{"compound": "amorphous In-Ga-Zn oxide (In:Ga:Zn = 4:1:1)", "system": "O atom (neighbours Zn at 2.05 Å (which has 6 O), In at 2.11 Å (5 O), In at 2.15 Å (5 O), In at 2.25 Å (6 O)), defect-free, quenched sample 1, 1 eV broadening, energy scale calibrated to ZnO's measured peak", "method": "LAK with a full core hole on r2SCAN geometries", "remark": "such values missed their lab check; a learned potential made the glass", "rising-edge energy at 0.25 Mb in the O K-edge absorption spectrum [eV]": 531.85, "O K-edge XAS centroid (528–548 eV) [eV]": 538.34, "position of the 1st of 2 absorption peaks at the O K edge [eV]": 534.2, "O K-edge absorption peak energy (2nd of 2 peaks) [eV]": 536.9}
{"compound": "amorphous InGaZnO4 generated with a cooling rate of 3 K/ps", "system": "O atom (neighbours Zn at 1.89 Å (which has 4 O), In at 2.04 Å (6 O), In at 2.04 Å (5 O)), defect-free, quenched sample 1, 1 eV broadening, energy scale calibrated to ZnO's measured peak", "method": "LAK with a full core hole on r2SCAN geometries", "remark": "such values missed their lab check; a learned potential made the glass", "rising-edge energy at 0.25 Mb in the O K-edge absorption spectrum [eV]": 531.61, "O K-edge XAS centroid (528–548 eV) [eV]": 538.42, "position of the 1st of 5 absorption peaks at the O K edge [eV]": 534.4, "O K-edge absorption peak energy (2nd of 5 peaks) [eV]": 536.7, "E_peak (O K-edge absorption, peak 3 of 5) [eV]": 539.3, "energy of the 4th of 5 peaks in the oxygen K-edge X-ray absorption spectrum [eV]": 544.7}
{"compound": "non-crystalline In–Ga–Zn oxide with [In]:[Ga]:[Zn] = 3:1:1", "system": "O atom (neighbours In at 2.13 Å (which has 5 O), Ga at 2.16 Å (5 O), In at 2.22 Å (5 O), In at 2.27 Å (5 O)), defect-free, quenched sample 2, 1 eV broadening, energy scale calibrated to ZnO's measured peak", "method": "r2SCAN with half a core hole", "remark": "such values missed their lab check; a learned potential made the glass", "rising-edge energy at 0.25 Mb in the O K-edge absorption spectrum [eV]": 531.22, "O K-edge XAS centroid (528–548 eV) [eV]": 538.23, "position of the 1st of 3 absorption peaks at the O K edge [eV]": 533.3, "O K-edge absorption peak energy (2nd of 3 peaks) [eV]": 536.3, "E_peak (O K-edge absorption, peak 3 of 3) [eV]": 539.7}
{"compound": "amorphous In-Zn oxide (In:Zn = 1:3)", "system": "O atom (neighbours Zn at 1.95 Å (which has 5 O), Zn at 1.96 Å (4 O), Zn at 1.97 Å (5 O), Zn at 1.97 Å (4 O)), defect-free, quenched sample 2, 1 eV broadening, energy scale calibrated to ZnO's measured peak", "method": "LAK with a full core hole on r2SCAN geometries", "remark": "such values missed their lab check; a learned potential made the glass", "rising-edge energy at 0.25 Mb in the O K-edge absorption spectrum [eV]": 532.15, "O K-edge XAS centroid (528–548 eV) [eV]": 538.69, "position of the 1st of 3 absorption peaks at the O K edge [eV]": 534.8, "O K-edge absorption peak energy (2nd of 3 peaks) [eV]": 537.3, "E_peak (O K-edge absorption, peak 3 of 3) [eV]": 543.6}